{"formula": "C15H15NO3", "sg": "P21", "xc": "r2SCAN+rVV10", "number of 2p electrons per nitrogen atom in filled states": 3.5, "N 2p-band center vs. VBM (occupied states) [eV]": -5.52}
{"formula": "monoclinic C14H12O8SZn", "sg": "No. 13", "xc": "r2SCAN+rVV10", "number of 2p electrons per oxygen atom in filled states": 4.9, "O 2p-band center vs. VBM (occupied states) [eV]": -3.18, "number of 3p electrons per sulfur atom in filled states": 1.8, "S 3p-band center vs. VBM (occupied states) [eV]": -6.62}
{"formula": "monoclinic Ag2Ga3Al4", "sg": "No. 12", "xc": "r2SCAN", "number of 4d electrons per silver atom in filled states": 9.7, "EF-referenced center of mass of the occupied Ag 4d partial DOS [eV]": -5.78, "number of 4s electrons per gallium atom in filled states": 1.2, "EF-referenced center of mass of the occupied Ga 4s partial DOS [eV]": -5.77, "number of 4p electrons per gallium atom in filled states": 2.1, "EF-referenced center of mass of the occupied Ga 4p partial DOS [eV]": -4.36}
{"formula": "monoclinic Ag5GaAl6", "sg": "No. 12", "xc": "r2SCAN", "number of 3p electrons per aluminum atom in filled states": 2.3, "EF-referenced center of mass of the occupied Al 3p partial DOS [eV]": -4.17}
{"formula": "hexagonal Ni3Al2", "sg": "No. 194", "xc": "r2SCAN", "number of 3d electrons per nickel atom in filled states": 8.9, "EF-referenced center of mass of the occupied Ni 3d partial DOS [eV]": -2.10, "number of 3p electrons per aluminum atom in filled states": 2.2, "EF-referenced center of mass of the occupied Al 3p partial DOS [eV]": -3.81}
{"formula": "monoclinic Rb2TiF8", "sg": "No. 12", "xc": "r2SCAN", "number of 4p electrons per rubidium atom in filled states": 6.0, "Rb 4p-band center vs. VBM (occupied states) [eV]": -6.64, "number of 3d electrons per titanium atom in filled states": 1.8, "Ti 3d-band center vs. VBM (occupied states) [eV]": -2.31, "number of 2p electrons per fluorine atom in filled states": 5.4, "F 2p-band center vs. VBM (occupied states) [eV]": -1.51}
{"formula": "tetragonal Ca4AsS2Br", "sg": "No. 139", "xc": "r2SCAN+rVV10", "number of 4p electrons per bromine atom in filled states": 5.7, "Br 4p-band center vs. VBM (occupied states) [eV]": -5.14}
{"formula": "tetragonal Ca2PdCu4As3", "sg": "No. 115", "xc": "r2SCAN", "number of 4d electrons per palladium atom in filled states": 9.5, "EF-referenced center of mass of the occupied Pd 4d partial DOS [eV]": -2.84, "number of 3d electrons per copper atom in filled states": 9.8, "EF-referenced center of mass of the occupied Cu 3d partial DOS [eV]": -3.15, "number of 4s electrons per arsenic atom in filled states": 1.7, "EF-referenced center of mass of the occupied As 4s partial DOS [eV]": -11.52}
{"formula": "monoclinic Tl2Cu3CrF12", "sg": "No. 12", "xc": "r2SCAN+U", "number of 3d electrons per chromium atom in filled states": 3.7, "Cr 3d-band center vs. VBM (occupied states) [eV]": -3.37, "number of 2p electrons per fluorine atom in filled states": 5.6, "F 2p-band center vs. VBM (occupied states) [eV]": -3.20}
{"formula": "monoclinic MnV2O6", "sg": "No. 12", "xc": "r2SCAN+U", "number of 3d electrons per manganese atom in filled states": 5.1, "Mn 3d-band center vs. VBM (occupied states) [eV]": -2.52, "number of 3d electrons per vanadium atom in filled states": 2.9, "V 3d-band center vs. VBM (occupied states) [eV]": -4.41, "number of 2p electrons per oxygen atom in filled states": 4.8, "O 2p-band center vs. VBM (occupied states) [eV]": -3.58}
{"formula": "monoclinic Ni2Pt8Au", "sg": "No. 12", "xc": "r2SCAN", "number of 3d electrons per nickel atom in filled states": 8.6, "EF-referenced center of mass of the occupied Ni 3d partial DOS [eV]": -2.33, "number of 5d electrons per platinum atom in filled states": 9.0, "EF-referenced center of mass of the occupied Pt 5d partial DOS [eV]": -3.34, "number of 5d electrons per gold atom in filled states": 9.6, "EF-referenced center of mass of the occupied Au 5d partial DOS [eV]": -4.53}
{"formula": "orthorhombic TiNbPtAl", "sg": "No. 47", "xc": "r2SCAN", "number of 3d electrons per titanium atom in filled states": 2.8, "EF-referenced center of mass of the occupied Ti 3d partial DOS [eV]": -1.86, "number of 4d electrons per niobium atom in filled states": 4.5, "EF-referenced center of mass of the occupied Nb 4d partial DOS [eV]": -2.08, "number of 5d electrons per platinum atom in filled states": 8.9, "EF-referenced center of mass of the occupied Pt 5d partial DOS [eV]": -4.07}
{"formula": "cubic AlCr4Se8", "sg": "No. 216", "xc": "r2SCAN", "number of 3p electrons per aluminum atom in filled states": 1.6, "number of 3d electrons per chromium atom in filled states": 4.7, "EF-referenced center of mass of the occupied Cr 3d partial DOS [eV]": -2.09, "number of 4p electrons per selenium atom in filled states": 4.5, "EF-referenced center of mass of the occupied Se 4p partial DOS [eV]": -2.82}
{"formula": "trigonal KLiPtCl6", "sg": "No. 149", "xc": "r2SCAN+rVV10", "number of 3p electrons per potassium atom in filled states": 6.0, "K 3p-band center vs. VBM (occupied states) [eV]": -11.60, "number of 5d electrons per platinum atom in filled states": 8.0, "Pt 5d-band center vs. VBM (occupied states) [eV]": -3.34, "number of 3p electrons per chlorine atom in filled states": 5.4, "Cl 3p-band center vs. VBM (occupied states) [eV]": -1.74}
{"formula": "tetragonal MgAuZn2", "sg": "No. 119", "xc": "r2SCAN", "number of 5d electrons per gold atom in filled states": 9.8, "EF-referenced center of mass of the occupied Au 5d partial DOS [eV]": -5.41, "number of 3d electrons per zinc atom in filled states": 10, "EF-referenced center of mass of the occupied Zn 3d partial DOS [eV]": -7.93}
{"formula": "tetragonal Ta5VFe4", "sg": "No. 123", "xc": "r2SCAN", "number of 5d electrons per tantalum atom in filled states": 4.0, "EF-referenced center of mass of the occupied Ta 5d partial DOS [eV]": -2.61, "number of 3d electrons per vanadium atom in filled states": 3.9, "EF-referenced center of mass of the occupied V 3d partial DOS [eV]": -1.48, "number of 3d electrons per iron atom in filled states": 6.8, "EF-referenced center of mass of the occupied Fe 3d partial DOS [eV]": -2.15}
{"formula": "Y4NiCu3", "sg": "Pmm2", "xc": "r2SCAN", "number of 4d electrons per yttrium atom in filled states": 2.2, "EF-referenced center of mass of the occupied Y 4d partial DOS [eV]": -1.91, "number of 3d electrons per nickel atom in filled states": 8.9, "EF-referenced center of mass of the occupied Ni 3d partial DOS [eV]": -1.81, "number of 3d electrons per copper atom in filled states": 9.7, "EF-referenced center of mass of the occupied Cu 3d partial DOS [eV]": -3.43}
{"formula": "tetragonal CaAgSn2", "sg": "No. 123", "xc": "r2SCAN", "number of 4d electrons per silver atom in filled states": 9.8, "EF-referenced center of mass of the occupied Ag 4d partial DOS [eV]": -4.83, "number of 5s electrons per tin atom in filled states": 1.7, "EF-referenced center of mass of the occupied Sn 5s partial DOS [eV]": -7.08, "number of 5p electrons per tin atom in filled states": 3.0, "EF-referenced center of mass of the occupied Sn 5p partial DOS [eV]": -2.58}
{"formula": "CaRhAs", "sg": "I4/mmm", "xc": "r2SCAN", "number of 4d electrons per rhodium atom in filled states": 8.4, "EF-referenced center of mass of the occupied Rh 4d partial DOS [eV]": -2.76, "number of 4s electrons per arsenic atom in filled states": 1.7, "EF-referenced center of mass of the occupied As 4s partial DOS [eV]": -11.74, "number of 4p electrons per arsenic atom in filled states": 4.1, "EF-referenced center of mass of the occupied As 4p partial DOS [eV]": -3.75}
{"formula": "body-centered cubic Hg", "xc": "r2SCAN", "number of 5d electrons per mercury atom in filled states": 10, "EF-referenced center of mass of the occupied Hg 5d partial DOS [eV]": -6.82}
{"formula": "tetragonal Ca2AgZn", "sg": "No. 123", "xc": "r2SCAN", "number of 4d electrons per silver atom in filled states": 9.9, "EF-referenced center of mass of the occupied Ag 4d partial DOS [eV]": -4.96, "number of 3d electrons per zinc atom in filled states": 10, "EF-referenced center of mass of the occupied Zn 3d partial DOS [eV]": -7.20}
{"formula": "tetragonal SrAu2Ga2", "sg": "No. 129", "xc": "r2SCAN", "number of 5d electrons per gold atom in filled states": 9.6, "EF-referenced center of mass of the occupied Au 5d partial DOS [eV]": -5.07, "number of 4s electrons per gallium atom in filled states": 1.4, "EF-referenced center of mass of the occupied Ga 4s partial DOS [eV]": -6.31, "number of 4p electrons per gallium atom in filled states": 2.5, "EF-referenced center of mass of the occupied Ga 4p partial DOS [eV]": -3.00}
{"formula": "orthorhombic La6Zn5Al", "sg": "No. 65", "xc": "r2SCAN", "number of 5d electrons per lanthanum atom in filled states": 2.6, "EF-referenced center of mass of the occupied La 5d partial DOS [eV]": -1.61, "number of 4f electrons per lanthanum atom in filled states": 0.2, "EF-referenced center of mass of the occupied La 4f partial DOS [eV]": -0.95, "number of 3d electrons per zinc atom in filled states": 9.9, "EF-referenced center of mass of the occupied Zn 3d partial DOS [eV]": -7.19}
{"formula": "orthorhombic VMnAs", "sg": "No. 62", "xc": "r2SCAN", "number of 3d electrons per vanadium atom in filled states": 4.0, "EF-referenced center of mass of the occupied V 3d partial DOS [eV]": -1.95, "number of 3d electrons per manganese atom in filled states": 5.8, "EF-referenced center of mass of the occupied Mn 3d partial DOS [eV]": -2.82, "number of 4s electrons per arsenic atom in filled states": 1.6, "EF-referenced center of mass of the occupied As 4s partial DOS [eV]": -12.60}